Computed values

C3H10N9NaO5 in Pc by r2SCAN+rVV10 -> formation energy -0.5 eV/atom
Fr2KGdI6 in Fm-3m by r2SCAN+rVV10 -> volume per atom 50 Å3/atom